Computed values

1. W on the Sc site at the Σ5 (310)[001] symmetric tilt grain boundary of L1_2 Al3Sc, 0.95 solute atoms per nm²: PBEsol (remark: not checked against measurements) segregation energy from the same sort of site in bulk Al3Sc (negative if bound) at the most stable site -0.74 eV